{"formula": "the gas-phase dissociation Sb(SiMe3)⁻ → Sb⁻ + SiMe3", "xc": "ωB97M-V//ωB97X-D3(BJ)", "remark": "not checked against measurements", "D(0 K) [eV]": 2.82}
{"formula": "gas-phase dissociation MgCl(OEt)⁻ → MgCl⁻ + OEt", "xc": "ωB97M-V//ωB97X-D3(BJ)", "remark": "not checked against measurements; a structure keeps a stray imaginary mode", "D(0 K) [eV]": 3.00}
{"formula": "gas-phase dissociation GaH2(NHMe)⁺ → GaH(NHMe) + H⁺", "xc": "ωB97M-V//ωB97X-D3(BJ)", "remark": "not checked against measurements", "D(0 K) [eV]": 8.56}
{"formula": "gas-phase dissociation InMe2(tBu)⁻ → InMe(tBu)⁻ + CH3", "xc": "ωB97M-V//ωB97X-D3(BJ)", "remark": "not checked against measurements", "D(0 K) [eV]": 1.72}
{"formula": "the gas-phase dissociation Te(SiMe3)F⁻ (rearranged) → Te(SiMe3)⁻ + F", "xc": "ωB97M-V//ωB97X-D3(BJ)", "remark": "not checked against measurements", "D(0 K) [eV]": 3.25}
{"formula": "gas-phase dissociation GaMe2Ph⁻ → GaMe2⁻ + Ph", "xc": "ωB97M-V//ωB97X-D3(BJ)", "remark": "not checked against measurements", "D(0 K) [eV]": 2.83}
{"formula": "gas-phase fragmentation of AlOI⁺ to I⁺ and neutral AlO", "xc": "ωB97M-V//ωB97X-D3(BJ)", "remark": "not checked against measurements", "D(0 K) [eV]": 3.72}
{"formula": "Br⁻ + HfO dissociation channel of isolated HfOBr⁻", "xc": "ωB97M-V//ωB97X-D3(BJ)", "remark": "not checked against measurements", "D(0 K) [eV]": 2.23}
{"formula": "gas-phase dissociation Rh(iPr-amd)(CO)2⁻ → Rh(iPr-amd)(CO)⁻ + CO", "case": "iPr-amd: N,N'-diisopropylacetamidinato", "xc": "ωB97M-V//ωB97X-D3(BJ)", "remark": "not checked against measurements", "D(0 K) [eV]": 1.21}
{"formula": "gas-phase reaction CFCl2Br⁻ → CFClBr⁻ + Cl", "xc": "ωB97M-V//ωB97X-D3(BJ)", "remark": "not checked against measurements", "D(0 K) [eV]": 2.23}
{"formula": "the gas-phase dissociation InH2(OH)⁺ → InH(OH) + H⁺", "xc": "ωB97M-V//ωB97X-D3(BJ)", "remark": "not checked against measurements", "D(0 K) [eV]": 6.66}
{"formula": "the gas-phase dissociation RhClBr⁻ → RhBr + Cl⁻", "xc": "ωB97M-V//ωB97X-D3(BJ)", "remark": "not checked against measurements", "D(0 K) [eV]": 2.86}
{"formula": "the gas-phase dissociation PtMe2⁺ → PtMe⁺ + CH3", "xc": "ωB97M-V//ωB97X-D3(BJ)", "remark": "not checked against measurements; spin-contaminated; lacks the spin-orbit correction", "D(0 K) [eV]": 3.04}
{"formula": "gas-phase dissociation YCl3(SMe2)⁺ → YCl3⁺ + Me2S", "xc": "ωB97M-V//ωB97X-D3(BJ)", "remark": "not checked against measurements", "D(0 K) [eV]": 2.53}
{"formula": "the gas-phase dissociation GeI2⁻ → GeI⁻ + I", "xc": "ωB97M-V//ωB97X-D3(BJ)", "remark": "not checked against measurements", "D(0 K) [eV]": 3.00}
{"formula": "gas-phase dissociation BMeBr2⁻ → BBr2 + CH3⁻", "xc": "ωB97M-V//ωB97X-D3(BJ)", "remark": "not checked against measurements", "D(0 K) [eV]": 4.79}
{"formula": "F⁻ + TeO dissociation channel of isolated TeOF⁻", "xc": "ωB97M-V//ωB97X-D3(BJ)", "remark": "not checked against measurements", "D(0 K) [eV]": 2.34}
{"formula": "gas-phase dissociation AlMe2(OMe)⁻ → AlMe(OMe)⁻ + CH3", "xc": "ωB97M-V//ωB97X-D3(BJ)", "remark": "not checked against measurements; the ion is at best metastable", "D(0 K) [eV]": 2.25}
{"formula": "gas-phase reaction C2H5Cl⁺ → CH2ClCH2⁺ (rearranged) + H", "case": "parent molecule: chloroethane", "xc": "ωB97M-V//ωB97X-D3(BJ)", "remark": "not checked against measurements", "D(0 K) [eV]": 1.04}
{"formula": "gas-phase dissociation BH2(PH3)⁻ (rearranged) → BH(PH3) + H⁻", "xc": "ωB97M-V//ωB97X-D3(BJ)", "remark": "not checked against measurements", "D(0 K) [eV]": 6.42}
{"formula": "gas-phase dissociation MoH4⁺ (rearranged) → MoH3⁺ (rearranged) + H", "xc": "ωB97M-V//ωB97X-D3(BJ)", "remark": "not checked against measurements", "D(0 K) [eV]": 2.03}
{"formula": "gas-phase dissociation SiH3(hmds)⁺ → SiH2(hmds)⁺ + H", "case": "hmds: bis(trimethylsilyl)amido", "xc": "ωB97M-V//ωB97X-D3(BJ)", "remark": "not checked against measurements", "D(0 K) [eV]": 1.47}
{"formula": "gas-phase dissociation Si(NHtBu)2⁺ → Si(NHtBu) + NHtBu⁺ (rearranged)", "xc": "ωB97M-V//ωB97X-D3(BJ)", "remark": "not checked against measurements", "D(0 K) [eV]": 1.50}
{"formula": "the gas-phase dissociation RhMeCl2⁺ → RhMeCl⁺ + Cl", "xc": "ωB97M-V//ωB97X-D3(BJ)", "remark": "not checked against measurements; a ground state's spin is unsure", "D(0 K) [eV]": 2.12}